Computed values

1. Rb2Ag2ThO4 (C2/m): SevenNet-l3i5 (machine-learned potential) average volume per atom 20.3 A^3/atom
2. KAcSeTe (R3m): GGA-PBEsol average volume per atom 36.6 A^3/atom